Compound	Space group	Method	Remark	Result
tetragonal Co2 Cu1 Hf3	No. 123	HSE06 hybrid DFT	without LO-TO splitting	ω_max(Γ) 200 cm^-1
ZrS2	Fd-3m	DFT-LDA	-	ν_VRH 0.233; polycrystalline P-wave velocity 4.611 km s⁻¹; isotropic aggregate V_S 2.721 km s⁻¹; θ_D from elastic constants 320.2 K